monoclinic HfO2 (#14), Sn-Nb pair (Sn_Hf–Nb_Hf), charge 0, spin 1/2, about C1 symmetry, nucleus: O with 3 Hf at 2.14 to 2.25 Å and 1 Sn at 2.21 Å, 4.0 Å from the atom with the most spin by HSE -> integrated p spin density inside the atomic PAW sphere 0.003 electrons
HfZrO4 (Pc), Mg on Hf's site next to Ta on Hf's site, polar orthorhombic phase, Hf and Zr in alternate (001) planes, charge -2, spin 1/2, about C1 symmetry, nucleus: O with 1 Ta at 2.05 Å, 1 Zr at 2.13 Å and 1 Hf at 2.16 Å, 2.05 Å from the atom with the most spin by HSE -> integrated p spin density inside the atomic PAW sphere 0.003 electrons
beta-Ga2O3 (#12), Ga-site Ag (Ag_Ga), charge 0, spin 1, on the Ga site with 6 O at a mean 2.00 Å, about Cs symmetry, nucleus: O with 2 Ga at 1.83 to 1.93 Å and 1 Ag at 2.11 Å, 2.11 Å from the atom with the most spin, mean of 2 alike by HSE -> integrated p spin density inside the atomic PAW sphere 0.200 electrons
BN (F-43m), S on N's site next to a vacancy of N, charge +1, spin 1/2, about Cs symmetry, nucleus: N with 4 B at 1.54 to 1.56 Å, 3.15 Å from the atom with the most spin, mean of 2 alike by HSE (remark: a lower, rearranged state exists) -> integrated p spin density inside the atomic PAW sphere 0.012 electrons
AlN, vacancy-Ga pair (v_Al–Ga_Al), charge 0, spin 3/2, about Cs symmetry, nucleus: N with 2 Al at 1.86 Å and 1 Ga at 1.92 Å, 3.44 Å from the atom with the most spin by HSE -> integrated p spin density inside the atomic PAW sphere 0.453 electrons
α-Al2O3, Ge-Ga pair (Ge_Al–Ga_Al), charge 0, spin 1/2, about C3 symmetry, nucleus: O with 2 Al at 1.84 to 1.85 Å, 1 Ga at 2.05 Å and 1 Ge at 2.12 Å, 2.12 Å from the atom with the most spin, mean of 3 alike by HSE (remark: this charge is never the stable one) -> integrated p spin density inside the atomic PAW sphere 0.048 electrons
ZnO, Sn-Mg pair (Sn_Zn–Mg_Zn), charge +1, spin 1/2, about Cs symmetry, nucleus: O with 1 Mg at 1.96 Å and 3 Zn at 1.97 to 2.02 Å, 3.18 Å from the atom with the most spin by HSE (remark: probably depends on the cell's size) -> integrated p spin density inside the atomic PAW sphere 0.005 electrons
MgO, Mg-site Li (Li_Mg), charge 0, spin 1/2, about C4v symmetry, nucleus: O with 6 Mg at 2.08 to 2.14 Å, 2.94 Å from the atom with the most spin, mean of 4 alike by HSE (remark: HSE06, which gave the structure, may spread the hole too far) -> integrated p spin density inside the atomic PAW sphere 0.030 electrons
monoclinic ZrO2 (P21/c), Ca on Zr's site next to a vacancy of O, charge +1, spin 1/2, on the O site with 3 Zr at a mean 2.09 Å, about C1 symmetry, nucleus: O with 3 Zr at 2.03 to 2.17 Å, 2.96 Å from the atom with the most spin by HSE (remark: this charge is never the stable one) -> integrated p spin density inside the atomic PAW sphere 0.018 electrons